First-principles data

clean Ru(0001), reaction Hacac → acac* + H* (by O-H scission; Hacac = acetylacetone (enol)), 1.01 nm² cell, gas at 10 Pa
functional: transition-state theory on optB88-vdW//r²SCAN+rVV10
remark: r2SCAN+rVV10 missed its lab check on sticking probabilities; with estimated vibrations
log10 of the rate constant of the reaction from the adsorbed state in s⁻¹ (250 °C): 5.4

clean Mo(110), reaction Mo(CO)6 → Mo(CO)6* (between the inhibitors) at a full inhibitor layer of (dimethylamino)trimethylsilane (bound by SiMe3(NMe2) → SiC5H14N* + ½ H2; 2.0 per nm²), 1.54 nm² cell, gas at 10 Pa
functional: transition-state theory on rev-vdW-DF2//r²SCAN+rVV10
remark: not checked against measurements; from a constrained structure, not a true saddle; its electronic state is in doubt; the inhibitors move aside, over an unknown barrier; the top may be a constrained point on the way into the layer; with estimated vibrations
log10 of the rate constant of the reaction from the adsorbed state in s⁻¹ (250 °C): 3.6

clean W(110), reaction [C4H9N]H* + HfCl4 → [C4H9N]HfCl3* + HCl at a full inhibitor layer of butylamine (bound by BuNH2 → C4H10N* + ½ H2; 6.1 per nm²), 1.48 nm² cell, gas at 10 Pa
functional: transition-state theory on optB88-vdW//r²SCAN+rVV10
remark: not checked against measurements; from a constrained structure, not a true saddle; with estimated vibrations
log10 of the rate constant of the reaction from the adsorbed state in s⁻¹ (250 °C): -34.6

amorphous Al2O3 with 7.2 OH/nm², reaction O-H* + Ru(EtCp)2 → O-Ru(EtCp)* + EtCpH (Ru(EtCp)2 = bis(ethylcyclopentadienyl)ruthenium) at a full inhibitor layer of aniline (bound by aniline + OH* → C6H6N* + H2O; 4.5 per nm²), less one molecule per cell,, 1.11 nm² cell, gas at 10 Pa
functional: transition-state theory on HSE06-D3(BJ)//r²SCAN+rVV10
remark: not checked against measurements; a surface atom is drawn up, over an unknown barrier; crowded by its periodic images; from a constrained structure, not a true saddle; one patch of a glass that a learned potential made; the slab has a lower form; with estimated vibrations
log10 of the rate constant of the reaction from the adsorbed state in s⁻¹ (250 °C): -36.4

amorphous Si3N4 with surface densities of 4.3 NH2 and 4.3 NH per nm², reaction N-H* + Ru(cymene)(chd) → N-Ru(cymene)(chd·H)* (Ru(cymene)(chd) = (1,3-cyclohexadiene)(p-cymene)ruthenium) at a full inhibitor layer of acetylacetone (enol) (bound by Hacac + NH2* → C5H7O2* + NH3; 3.4 per nm²), 1.16 nm² cell, gas at 10 Pa
functional: transition-state theory on HSE06-D3(BJ)//r²SCAN+rVV10
remark: not checked against measurements; from a constrained structure, not a true saddle; its edge-sharing tetrahedra may be unusually reactive; one patch of a glass that a learned potential made; the slab has a lower form; with estimated vibrations
log10 of the rate constant of the reaction from the adsorbed state in s⁻¹ (250 °C): -44.0

amorphous SiO2 with 4.1 OH per nm², reaction O-H* + Ti(NMe2)4 → O-Ti(NMe2)3* + HNMe2 (Ti(NMe2)4 = tetrakis(dimethylamido)titanium) at a full inhibitor layer of acetic acid (bound by AcOH + OH* → C2H3O2* + H2O; 3.4 per nm²), 1.45 nm² cell, gas at 10 Pa
functional: transition-state theory on ωB97M-V//r²SCAN+rVV10
remark: not checked against measurements; from a constrained structure, not a true saddle; one patch of a glass that a learned potential made; the slab has a lower form; with estimated vibrations
log10 of the rate constant of the reaction from the adsorbed state in s⁻¹ (250 °C): 0.4

wurtzite CoO(0001) with 5.7 bridging OH per nm² (a model of native cobalt oxide), reaction HfCl4 → HfCl3* + Cl* at a full inhibitor layer of acetic acid (bound by AcOH + OH* → C2H3O2* + H2O; 5.7 per nm²), 1.40 nm² cell, gas at 10 Pa
functional: transition-state theory on optB88-vdW//r²SCAN+rVV10
remark: not checked against measurements; an unconfirmed saddle; this method nearly closes the oxide's gap; with estimated vibrations
log10 of the rate constant of the reaction from the adsorbed state in s⁻¹ (250 °C): -0.9

Ge(100) (2×1) reconstructed surface with every dimer atom capped by one H, reaction Ge2H6 → GeH2(GeH3)* + H*, 1.28 nm² cell, gas at 10 Pa
functional: transition-state theory on HSE06-D3(BJ)//r²SCAN+rVV10
remark: r2SCAN+rVV10 missed its lab check on sticking probabilities; with estimated vibrations
log10 of the rate constant of the reaction from the adsorbed state in s⁻¹ (250 °C): -6.0

bare Cu(111), reaction Ru(tmm)(CO)3 → Ru(tmm)(CO)2* + CO* (Ru(tmm)(CO)3 = tricarbonyl(trimethylenemethane)ruthenium) at a full inhibitor layer of hexanethiol (bound by HexSH → C6H13S* + ½ H2; 6.1 per nm²), 1.48 nm² cell, gas at 10 Pa
functional: transition-state theory on optB88-vdW//r²SCAN+rVV10
remark: not checked against measurements; a surface atom is drawn up, over an unknown barrier; from a constrained structure, not a true saddle; with estimated vibrations
log10 of the rate constant of the reaction from the adsorbed state in s⁻¹ (250 °C): -68.6

amorphous HfO2 with 6.7 OH per nm², reaction O-[C4H12NSi]* + Hf(NMe2)4 → O-Hf(NMe2)3* + [C4H12NSi]NMe2 (Hf(NMe2)4 = tetrakis(dimethylamido)hafnium) at a full inhibitor layer of bis(dimethylamino)dimethylsilane (bound by SiMe2(NMe2)2 + H* → SiC4H12N* + C2H7N; 1.7 per nm²), 1.19 nm² cell, gas at 10 Pa
functional: transition-state theory on optB88-vdW//r²SCAN+rVV10
remark: not checked against measurements; a higher saddle may lie on the way; an unconfirmed saddle; one patch of a glass that a learned potential made; other bonds change too; with estimated vibrations
log10 of the rate constant of the reaction from the adsorbed state in s⁻¹ (250 °C): -10.6

hydroxylated monoclinic ZrO2(-111) facet bearing 4.5 bridging OH groups per square nanometer, reaction MoCl5 → MoCl4* + Cl* at a full inhibitor layer of aniline (bound by aniline + OH* → C6H6N* + H2O; 2.3 per nm²), 1.33 nm² cell, gas at 10 Pa
functional: transition-state theory on HSE06-D3(BJ)//r²SCAN+rVV10
remark: not checked against measurements; an unconfirmed saddle; other bonds change too; with estimated vibrations
log10 of the rate constant of the reaction from the adsorbed state in s⁻¹ (400 °C): 9.6

amorphous TiO2 with 4.1 OH per nm², reaction Ru(tmm)(CO)3 → Ru(tmm)(CO)2* + CO (Ru(tmm)(CO)3 = tricarbonyl(trimethylenemethane)ruthenium), 1.46 nm² cell, gas at 10 Pa
functional: transition-state theory on HSE06-D3(BJ)//r²SCAN+rVV10
remark: r2SCAN+rVV10 missed its lab check on sticking probabilities; a lower path may exist; one patch of a glass that a learned potential made; with estimated vibrations
log10 of the rate constant of the reaction from the adsorbed state in s⁻¹ (250 °C): -4.9

bare TiN(100) slab, reaction Ru(EtCp)(dmpd) → Ru(EtCp)* + dmpd* (Ru(EtCp)(dmpd) = (2,4-dimethylpentadienyl)(ethylcyclopentadienyl)ruthenium) at a full inhibitor layer of aniline (bound by aniline → C6H6N* + ½ H2; 4.5 per nm²), 1.78 nm² cell, gas at 10 Pa
functional: transition-state theory on optB88-vdW//r²SCAN+rVV10
remark: not checked against measurements; a surface atom is drawn up, over an unknown barrier; from a constrained structure, not a true saddle; its electronic state is in doubt; with estimated vibrations
log10 of the rate constant of the reaction from the adsorbed state in s⁻¹ (250 °C): -47.7

amorphous Ta2O5 with 4.7 OH/nm², reaction O-[C4H12NSi]* + MoCl5 → O-MoCl4* + [C4H12NSi]Cl at a full inhibitor layer of bis(dimethylamino)dimethylsilane (bound by SiMe2(NMe2)2 + H* → SiC4H12N* + C2H7N; 3.1 per nm²), less one molecule per cell,, 1.27 nm² cell, gas at 10 Pa
functional: transition-state theory on HSE06-D3(BJ)//r²SCAN+rVV10
remark: not checked against measurements; an unconfirmed saddle; one patch of a glass that a learned potential made; other bonds change too; the adsorbed precursor is ionized, so this holds only at about one per cell; the slab has a lower form; with estimated vibrations
log10 of the rate constant of the reaction from the adsorbed state in s⁻¹ (400 °C): 0.9

Cu2O(100) slab with 5.6 bridge-bonded OH per nm² (native Cu oxide model), reaction O-[C6H11]* + Hf(NMe2)4 → O-Hf(NMe2)3* + [C6H11]NMe2 (Hf(NMe2)4 = tetrakis(dimethylamido)hafnium) at a full inhibitor layer of 3-hexyne (bound by hexyne + H* → C6H11*; 2.8 per nm²), 1.43 nm² cell, gas at 10 Pa
functional: transition-state theory on optB88-vdW//r²SCAN+rVV10
remark: not checked against measurements; a higher saddle may lie on the way; from a constrained structure, not a true saddle; with estimated vibrations
log10 of the rate constant of the reaction from the adsorbed state in s⁻¹ (250 °C): -23.7